{"formula": "cotunnite-type BaH2", "case": "+2.4% uniaxial strain parallel to [100]", "xc": "DFT-PBEsol", "remark": "without LO-TO splitting", "highest zone-center phonon [cm⁻¹]": 966}
{"formula": "Ti2Se3S3", "case": "sheet, on the lattice of Hf2Se3S3", "xc": "MACE-MPA-0 (machine-learned potential)", "remark": "doubtful; without LO-TO splitting", "highest zone-center phonon [cm⁻¹]": 503}